We ran r2SCAN+rVV10//rev-vdW-DF2 on solid C4H9F3Ge (SMILES [CH3][Ge]([CH3])([CH3])[C](F)(F)F) (molecular crystal, space group P21/m, 2 formula units per primitive cell, hypothetical packing copied from the Si analogue) (remark: the same calculation in rev-vdW-DF2 missed its lab check on differences between like compounds; melting and decomposition are ignored) and found that its log10(p_vap/Pa) at -100 °C is -2.4, its log10(p_vap/Pa) at -50 °C is 1.4, its log10(p_vap/Pa) at 0 °C is 3.7, its log10(p_vap/Pa) at 25 °C is 4.5 and its T_subl at p_sat = 1 Torr is 238 K.

We ran rev-vdW-DF2 on solid Al2(C7H10F6NO2)2(Me)4 (C7H10F6NO2 has SMILES COCCNCC([O-])(C(F)(F)F)C(F)(F)F) (molecular solid, space group: P21/c, formula units per primitive cell: 2, packing: hypothetical, from the In analog) (remark: this method missed its lab check on differences between like compounds; melting and decomposition are ignored; this method overstates metal-organics' vapor pressures, on average over tenfold; this functional's sublimation energies depend on the pseudopotentials) and found that its log10(p_vap/Pa) at 0 °C is -1.3, its log10(p_vap/Pa) at 25 °C is 0.4, its log10(p_vap/Pa) at 50 °C is 1.7, its log10(p_vap/Pa) at 100 °C is 3.9 and its T_subl at p_sat = 1 Torr is 331 K.

We ran PBE0-D4//rev-vdW-DF2 on solid Ga3(NMe2)3H6 (molecular crystal, SG P21/c, 4 f.u./primitive cell) (remark: the same calculation in rev-vdW-DF2 missed its lab check on differences between like compounds; melting and decomposition are ignored; this method overstates metal-organics' vapor pressures, on average over tenfold) and found that its log10(p_vap/Pa) at 25 °C is -1.7, its log10(p_vap/Pa) at 75 °C is 0.6, its log10(p_vap/Pa) at 125 °C is 2.4 and its T_subl at p_sat = 1 Torr is 390 K.

We ran PBE0-D4//rev-vdW-DF2 on solid B3N3H3Br3 (SMILES BrB1NB(Br)NB(Br)N1) (molecular crystal, space group Pnma, 4 formula units per primitive cell) (remark: the same calculation in rev-vdW-DF2 missed its lab check on differences between like compounds; melting and decomposition are ignored) and found that its log10(p_vap/Pa) at 25 °C is -1.2, its log10(p_vap/Pa) at 50 °C is 0.0, its log10(p_vap/Pa) at 100 °C is 1.9, its log10(p_vap/Pa) at 150 °C is 3.4 and its T_subl at p_sat = 1 Torr is 379 K.

When solid B3N3H12 (SMILES [BH2-]1[NH2+][BH2-][NH2+][BH2-][NH2+]1) (molecular crystal, space group Pbcm, 4 formula units per primitive cell) is calculated with PBE0-D4//rev-vdW-DF2 (remark: the same calculation in rev-vdW-DF2 missed its lab check on differences between like compounds; melting and decomposition are ignored), the log10(p_vap/Pa) at 25 °C is -4.7, the log10(p_vap/Pa) at 175 °C is 1.8, the log10(p_vap/Pa) at 225 °C is 3.1, the log10(p_vap/Pa) at 275 °C is 4.1 and the T_subl at p_sat = 1 Torr is 460 K.

We ran r2SCAN+rVV10//rev-vdW-DF2 on solid Ga(C2H6Se)Cl3 (C2H6Se has SMILES C[Se]C) (molecular crystal, space group Pbcm, 4 formula units per primitive cell) (remark: the same calculation in rev-vdW-DF2 missed its lab check on differences between like compounds; melting and decomposition are ignored) and found that its log10(p_vap/Pa) at 25 °C is -1.7, its log10(p_vap/Pa) at 50 °C is -0.4, its log10(p_vap/Pa) at 100 °C is 1.8, its log10(p_vap/Pa) at 150 °C is 3.4 and its T_subl at p_sat = 1 Torr is 383 K.

We ran rev-vdW-DF2 on Nb4Cl16F4 in the solid state (molecular crystal, space group P-1, Z = 1 in the primitive cell) (remark: this method missed its lab check on differences between like compounds; melting and decomposition are ignored; this functional's sublimation energies depend on the pseudopotentials) and found that its log10(p_vap/Pa) at 25 °C is -0.1, its log10(p_vap/Pa) at 75 °C is 2.0, its log10(p_vap/Pa) at 125 °C is 3.6 and its T_subl at p_sat = 1 Torr is 351 K.

We ran r2SCAN-D4//rev-vdW-DF2 on solid Zr2(acac)2(OiPr)6 (molecular crystal, space group P-1, 1 formula unit per primitive cell) (remark: the same calculation in rev-vdW-DF2 missed its lab check on differences between like compounds; melting and decomposition are ignored; this method overstates metal-organics' vapor pressures, on average over tenfold; the volume may be wrong, to judge by measurements) and found that its log10(p_vap/Pa) at 25 °C is -2.0, its log10(p_vap/Pa) at 100 °C is 3.0, its log10(p_vap/Pa) at 150 °C is 5.3, its log10(p_vap/Pa) at 200 °C is 7.1 and its T_subl at p_sat = 1 Torr is 358 K.

We ran rev-vdW-DF2 on solid Ga2(mmp)2Cl4 (molecular crystal, SG P21/c, 2 f.u./primitive cell) (remark: this method missed its lab check on differences between like compounds; melting and decomposition are ignored; this method overstates metal-organics' vapor pressures, on average over tenfold; this functional's sublimation energies depend on the pseudopotentials) and found that its log10(p_vap/Pa) at 25 °C is -6.6, its log10(p_vap/Pa) at 150 °C is 0.6, its log10(p_vap/Pa) at 200 °C is 2.4, its log10(p_vap/Pa) at 250 °C is 3.8 and its T_subl at p_sat = 1 Torr is 466 K.

We ran PBE0-D4//rev-vdW-DF2 on Ga2Cl4H2 in the solid state (molecular crystal, SG C2/c, 2 f.u./primitive cell) (remark: the same calculation in rev-vdW-DF2 missed its lab check on differences between like compounds; melting and decomposition are ignored; a very soft mode may overstate the entropy and pressure) and found that its log10(p_vap/Pa) at -25 °C is -4.2, its log10(p_vap/Pa) at 25 °C is -0.9, its log10(p_vap/Pa) at 75 °C is 1.4 and its T_subl at p_sat = 1 Torr is 367 K.

We ran PBE0-D4//rev-vdW-DF2 on solid In2(C2H6NO)2(Me)4 (C2H6NO has SMILES CN(C)[O-]) (molecular solid, space group: P21/c, formula units per primitive cell: 2, packing: hypothetical, from the Ga analog) (remark: the same calculation in rev-vdW-DF2 missed its lab check on differences between like compounds; melting and decomposition are ignored; this method overstates metal-organics' vapor pressures, on average over tenfold; the real compound may be bridged, and far less volatile) and found that its log10(p_vap/Pa) at 25 °C is 0.4, its log10(p_vap/Pa) at 75 °C is 2.8, its log10(p_vap/Pa) at 125 °C is 4.5 and its T_subl at p_sat = 1 Torr is 333 K.

We ran PBE0-D4//rev-vdW-DF2 on solid Cr(C6H6)(CO)3 (molecular crystal, space group P21/m, 2 formula units per primitive cell) (remark: the same calculation in rev-vdW-DF2 missed its lab check on differences between like compounds; melting and decomposition are ignored; this method overstates metal-organics' vapor pressures, on average over tenfold) and found that its log10(p_vap/Pa) at 25 °C is -1.0, its log10(p_vap/Pa) at 50 °C is 0.2, its log10(p_vap/Pa) at 100 °C is 2.2, its log10(p_vap/Pa) at 150 °C is 3.7 and its T_subl at p_sat = 1 Torr is 371 K.